Simulation summary

Calculations on CoAl$_{5}$Ta$_{2}$ (#65) with r2SCAN (remark: not the ground state) yield an average nearest-neighbor distance around Co (CN = 12) of 2.787 angstrom. Calculations on Cu$_{6}$Pt$_{3}$Ni$_{2}$Co (#12) with r2SCAN yield an average nearest-neighbor distance around Co (CN = 12) of 2.567 angstrom and an average nearest-neighbor distance around Ni (CN = 12) of 2.562 angstrom.